We ran r2SCAN+U on O3-NaCrO2 (R-3m) and found that its average volume per atom is 10 A^3/atom.